Calculated properties

Calculations on Ba3Hf2TiO9 (P-3m1, No. 164) with PBEsol yield a Voigt–Reuss–Hill shear modulus of 107.3 GPa, a VRH-averaged elastic modulus E of 266.5 GPa, an elastic constant C11 of 312.7 GPa, an elastic constant C12 of 99.95 GPa and an elastic constant C13 of 104.5 GPa.

Calculations on HfIr2In (Fm-3m) with PBEsol+SOC yield an average DOS within approximately ±0.2 eV of the Fermi level of 0.856 states/eV per atom and an average electron speed at the Fermi level of 3.040 10⁵ m/s.